The band of the Si-O stretch of O bonded to Hf and Si (mixed with the Hf-O stretch of O bonded to Hf and Si; one mode per cell) at the reacting site before the step Hf-O-H* + SiH(NMe2)3 → Hf-O-SiH(NMe2)2* + HNMe2 (earlier: HfCl4 binds at O-H and loses Cl as HCl, then H2O replaces the grafted group's Cl with OH, releasing HCl (three times)) on α-cristobalite SiO2(101) with 4.9 single silanols per nm² (1.6 nm² cell) was studied in rev-vdW-DF2 (remark: not checked against measurements), where its per-cell infrared absorption intensity for light polarized normal to the surface equals 360 km/mol.